First-principles data

V_Cd× (next to 3 S and 1 Te) in monoclinic ZnMgCd2S3Te in No. 6 (cell size N_atoms = 32) was studied in PBEsol+D3(BJ) (remark: doubtful: the moment doesn't fit the electron count, so bands are partly filled on this k-mesh), where its total spin moment per cell equals 0.968 μB and its largest local magnetic moment (spin contribution) equals 0.500 μB.
Within LDA, V_Cd× in orthorhombic magnesium cadmium zinc oxide (MgCdZnO3) in No. 44 (cell size N_atoms = 30) is found to have a total spin moment per cell of 2 μB and a largest local magnetic moment (spin contribution) of 0.338 μB.
Within mBJ, N_O (site 5 of 5) in tetragonal TiHfZr2Ba4O12 in No. 107 (8.33% N doping) is found to have a total spin moment per cell of 1 μB and a largest local magnetic moment (spin contribution) of 0.552 μB.
Within PBEsol, V_F× in tetragonal lanthanum oxyfluoride in No. 129 (cell size N_atoms = 24) is found to have a total spin moment per cell of 1 μB and a largest local magnetic moment (spin contribution) of 0.040 μB.